{"formula": "polar orthorhombic (Pca21) HfO2 with Ti on 3.12% of the cation sites", "case": "stress-free, one quasi-random Hf31TiO64 cell", "xc": "HSE06", "remark": "not checked against measurements", "Hill bulk modulus [GPa]": 202, "Hill shear modulus [GPa]": 115}
{"formula": "bare a-InGaZnO4", "case": "O atom (in ClMoO2; bonded to Mo, and to Ga of the surface) of reacted MoO2Cl2 (split into ClMoO2 (on Ga and O) and Cl (on Zn)), coverage 0.86 per nm²", "xc": "PBEsol ΔSCF on r2SCAN+rVV10 geometries", "remark": "not checked against measurements; one small patch, and a learned potential made the glass; other products may be lower", "core-level O 1s binding-energy shift (relative to O bonded to Mo in gaseous MoO2Cl2) [eV]": -0.46}
{"formula": "the gas-phase ion-pair formation e⁻ + InH(NH2)2 → In(NH2)2⁺ + H⁻ + e⁻", "xc": "B2GP-PLYP-D3(BJ)//ωB97X-D3(BJ)", "remark": "not checked against measurements", "thermochemical threshold energy at 0 K [eV]": 9.08}
{"formula": "the gas-phase dissociative electron attachment e⁻ + Ge(OH)(hfac) → Ge(OH)⁻ + hfac", "case": "hfac: hexafluoroacetylacetonato", "xc": "r2SCAN-D4//ωB97X-D3(BJ)", "remark": "not checked against measurements", "thermochemical threshold energy at 0 K [eV]": 3.47}
{"formula": "substitutional defect Co_Hf in an unsupported 1T-HfS2 sheet one monolayer thick", "xc": "HSE06", "remark": "such sites, shapes and spins missed their lab check", "net spin moment (charge 0) [μB]": 3, "distance from the Co atom to its nearest neighbour, S (charge 0) [Å]": 2.35, "Bader charge of the Co atom (charge 0) [e]": 1.01, "distance from the Co atom to its nearest neighbour, S (charge -1) [Å]": 2.38, "Bader charge of the Co atom (charge -1) [e]": 1.04, "net spin moment (charge -2) [μB]": 3}
{"formula": "Σ37 (610)[001] symmetric tilt grain boundary in CsCl-type RuAl", "xc": "r²SCAN", "radius of the largest interstitial hole, to the nearest nucleus [Å]": 2.19}
{"formula": "diamond cubic Si", "sg": "No. 227", "case": "substitutional B complexed with a Mn interstitial defect, charge +1, spin 5/2, about C3v symmetry, nucleus: Si with 4 Si at 2.36 to 2.42 Å and 1 Mn at 2.82 Å, 2.82 Å from the atom with the most spin, mean of 3 alike", "xc": "HSE06", "remark": "the isotropic part lacks core polarization", "principal ²⁹Si hyperfine value (smallest in size) [MHz]": -3.79, "principal ²⁹Si hyperfine value (middle in size) [MHz]": -4.67, "principal ²⁹Si hyperfine value (largest in size) [MHz]": -6.82}
{"formula": "shorted FeCAP made of (001)-oriented Pca21 Hf0.5Zr0.5O2 and W(110) electrodes", "case": "8 cation planes thick, ordered alloy, bcc W strained to fit the film, abrupt single-domain model, polarization counted from cubic fluorite, with 1 O added for each outermost cation at its top interface", "xc": "r2SCAN+rVV10", "remark": "not checked against measurements; such voltages were far off in lab checks, mostly with the wrong sign", "built-in voltage (top electron barrier minus bottom, at zero displacement field) [V]": 0.07}
{"formula": "pseudomorphic Ti on bare TiN(111), ending in Ti", "case": "1 monolayer", "xc": "r2SCAN+rVV10", "remark": "the slab's magnetism may be an artefact", "work function [eV]": 4.05, "shortest distance from the first layer to substrate Ti [Å]": 2.86, "magnitude of the top layer's Hirshfeld spin moment per atom [μB]": 1.58, "top layer's d-band centre relative to the Fermi level [eV]": 1.26}
{"formula": "the aqueous oxidation of the Ge-H bond of GeH3-H by HO2⁻", "case": "3 further explicit waters, etchant at 1 mol/L, one-step oxidation", "xc": "ωB97M-V/SMD//B3LYP-D4", "remark": "this method missed its lab check; probably too high, as this functional overestimates saddles with a long O-O bond; ωB97M-V's barriers for Ge and SiGe are far above those from measured etch rates", "gas-phase electronic part of the Gibbs energy barrier at 25 °C [kJ/mol]": 88.1, "continuum solvation part of the Gibbs energy barrier at 25 °C [kJ/mol]": 17.6, "zero-point part of the Gibbs energy barrier at 25 °C [kJ/mol]": -3.7, "thermal enthalpy part of the Gibbs energy barrier at 25 °C [kJ/mol]": 1.7, "entropic (-TΔS) part of the Gibbs energy barrier at 25 °C [kJ/mol]": 35.7}
{"formula": "I", "sg": "No. 71", "case": "r2SCAN structure, axes a < b < c", "xc": "PBEsol", "remark": "without dispersion, so weakly bound layers or chains may lie too far apart; the lattice has imaginary phonons at 295 K in one or more functionals", "mean Fermi velocity [×10⁵ m/s]": 12.6}
{"formula": "α-Al2O3", "sg": "R-3c", "case": "K on Al's site", "xc": "r2SCAN with HSE06 band edges + a polaron self-interaction correction", "remark": "the host's gap may be too narrow", "transition level above valence band (-1/-2) [eV]": 3.04, "transition level below conduction band (-1/-2) [eV]": 5.07}
{"formula": "zinc-blende GaAs", "sg": "F-43m", "case": "interstitial Zn, charge +2, no free-carrier scattering, 1e20 defects/cm³, 300 K, relaxation-time approximation", "xc": "PBEsol (partly with r2SCAN force constants) + T-matrix and Boltzmann transport", "remark": "the same calculation in r2SCAN missed its lab check on dopants that give free carriers; the defect's scattering is probably a little low", "phonon frequency (below which 50% of the heat is carried) [THz]": 1.2, "phonon mean free path (below which 50% of the heat is carried) [nm]": 270}
{"formula": "Ge–Si bond cleavage in Ge(OH)2F-SiH3 (a cluster model of SiGe) by HF in aqueous solution", "case": "3 further explicit waters, etchant at 1 mol/L, an alternative to the lowest path found, direct path with no adduct", "xc": "r2SCAN-D4/SMD//B3LYP-D4", "remark": "this method missed its lab check; ωB97M-V's barriers for Ge and SiGe are far above those from measured etch rates", "Gibbs energy barrier at 25 °C (largest rise from the reactants or any minimum reached first) [kJ/mol]": 169.2}
{"formula": "SiO2 (amorphous, OH surface density 4.1/nm²)", "case": "etch step (*O)SiF3 + PF5(g) → *OPF4 + SiF4(g) (PF5 breaking the last Si-O back bond; once the site has reacted with 2 HF), at the Si that starts bonded to F at 1.56, F at 1.57, F at 1.57 and O at 1.60 Å, whose 1.60 Å bond breaks, 1.45 nm² cell", "xc": "r2SCAN+rVV10", "remark": "one patch of a glass that a learned potential made; one site of one small amorphous model; the surface is metastable, as it has a lower form", "highest occupied level of the slab (after the step, with any gaseous product gone, relative to vacuum) [eV]": -7.93, "lowest unoccupied level of the slab (after the step, with any gaseous product gone, relative to vacuum) [eV]": -1.58, "change in the cell's outward dipole (after the step, with any gaseous product gone, from the surface before the step) [e Å]": 0.13}
{"formula": "gas-phase dissociative ionization e⁻ + toluene → C7H7 (SMILES Cc1[c]cccc1) + H⁺ + 2 e⁻", "xc": "r2SCAN-D4//ωB97X-D3(BJ)", "thermochemical threshold energy at 0 K [eV]": 18.16}
{"formula": "hydroxylated tetragonal SrTiO3(001), SrO-ended, with 3.3 OH that bridge two Sr and 3.3 lattice OH per nm²", "case": "etch step *Sr + *OH + HF(g) + NH3(g) → *Sr-F + H2O(g) + NH3(g) (HF turning OH into H2O, with NH3 as the proton's relay, with its F going to Sr), 1.21 nm² cell", "xc": "ωB97M-V//r2SCAN+rVV10", "remark": "not checked against measurements; a barrierless path may exist; a higher saddle may lie on the way; the saddle covers only a later part of the step; the saddle covers only part of the step; the saddle may be that of another motion; the surface is metastable, as it has a lower form", "reverse barrier (from the adsorbed products) [eV]": 0.63}
{"formula": "a free-standing (01-12) film of 3 cation layers cut from α (corundum, R-3c) Ga2O3", "case": "indexed on a 5.0 × 5.0 × 13.4 Å cell, bare", "xc": "HSE06 on r2SCAN+rVV10 geometries", "remark": "not checked against measurements", "surface energy (mean of both faces) [J/m2]": 1.5, "energy relative to the bulk β (C2/m) phase [meV per cation]": 889.3, "energy of the crystal that it was cut from relative to the bulk β (C2/m) phase [meV per cation]": 73.3, "magnitude of the difference between its faces' vacuum levels [eV]": 1.50}
{"formula": "amorphous In-Ga-Zn-O (In:Ga:Zn = 3:1:1)", "case": "O atom (bonded to 2 In, 1 Ga and 1 Zn; 3.83 Å from the defect) at interstitial H (charge -1; as a hydroxyl; nearest metals In at 2.5 Å, Zn at 2.7 Å, In at 2.7 Å, In at 2.8 Å and Zn at 3.1 Å)", "xc": "HSE06 on r2SCAN geometries", "remark": "such values missed their lab check; a learned potential made the glass; it may ionize in a larger cell; metals trap two of the electrons, and in HSE06 such forms are almost never as stable as charge +1", "quadrupole coupling C_Q of ¹⁷O [MHz]": -2.22}
{"formula": "first intermediate in the aqueous cleavage of the Ti-N bond of Ti(NH2)3-NHTi(NH2)3 (a cluster model of a nitrogen-rich nitride of Ti) by H2O2 (keeping its O-O bond)", "case": "3 further explicit waters, etchant at 1 mol/L, a path on which the metal first binds the new group; at this point: with the bond whole and a new group other than water on the metal", "xc": "B3LYP-D4/C-PCM", "Ti-N distance (bond to the leaving group) [Å]": 2.191}
{"formula": "monoclinic HfO2", "case": "Ru-on-Hf substitution, in its lowest form at each charge", "xc": "r²SCAN", "remark": "the supercell may bias an open shell's anisotropy; not checked against measurements", "slope of the formation energy with tensile biaxial strain in the (001) plane (charge +1, Fermi level at the valence band top) [meV/%]": 135, "slope of the formation energy with tensile strain under uniaxial stress along [100] (charge +1, Fermi level at the valence band top) [meV/%]": 46}
{"formula": "hydrogenated amorphous silicon nitride (SiN:H) with 20% H (modelled as Si44N62H26)", "case": "reaction Si-H + HF → Si-F + H2 of one molecule with one Si-H bond, at one 1.47 Å bond picked as typical, with the attacked Si bonded to H at 1.47, N at 1.72, N at 1.75 and N at 1.85 Å, and the leaving H to 1 Si", "xc": "r2SCAN+rVV10", "remark": "the glass is a bond-switching model; other bonds change too", "zero-point correction to the energy of the molecule beside the bond before it reacts (relative to the free gas and the empty glass) [eV]": 0.08}
{"formula": "amorphous In-Ga-Zn oxide (In:Ga:Zn = 2:1:1)", "case": "O atom (bonded to 1 Ga and 2 Zn; 3.65 Å from the defect) at interstitial H (charge -1; as H on metal; nearest metals Zn at 1.6 Å, Zn at 1.7 Å, In at 2.6 Å, Ga at 2.9 Å and Zn at 3.2 Å)", "xc": "LAK on r2SCAN geometries", "remark": "such values missed their lab check; a learned potential made the glass; usually not the lowest form at this charge; includes a lasting rearrangement of the glass", "quadrupole coupling C_Q of ¹⁷O [MHz]": 4.32}
{"formula": "H interstitial in amorphous In-Zn-O (In:Zn = 1:5)", "case": "charge 0, with H bonded to Zn at 1.73 Å, Zn at 1.76 Å, and 2.44 Å from the nearest O", "xc": "r²SCAN", "remark": "a learned potential made the glass", "Bader charge of H [e]": -0.26}